{"compound": "Ba2Rh", "space_group": "P-3m1", "method": "HSE06", "calculated E_gap [eV]": 0.00}